DFT results

Crystal  Symmetry  Method  Permittivity at 633 nm (ε1)  Permittivity at 633 nm (ε2)
Tc3Ir  P6_3/mmc  r²SCAN  11  30
Lu5Ga3  P6_3/mcm  r²SCAN  -2.0  17
Ca2Zn3InGa4  P-4m2  r²SCAN  -0.79  24
Ba2Al7Ge  P-4m2  r²SCAN  2.3  30
TiGa6  P6_3/mmc  r²SCAN  2.4  35
Y3As2S  Immm  r²SCAN  7.2  3.0
U2N3  Ia-3  r²SCAN  8.4  1.9
Pt2Zn2Ga  P-3m1  r²SCAN  -6.2  6.8
Cu3Ag  C2/m  r²SCAN  -11  6.6
Pd3Bi2Se2  I213  r²SCAN  0.32  18
TiTaFe4  F-43m  r²SCAN  -0.78  34
YPdGa  Pnma  r²SCAN  -6.3  13
SrMgPt2Sn  I-4m2  r²SCAN  -8.2  10
CaZn2  P6_3/mmc  r²SCAN  -13  17
TaZn2In  P4/mmm  r²SCAN  12  17
Ti2PdAu  P4/mmm  r²SCAN  -3.5  15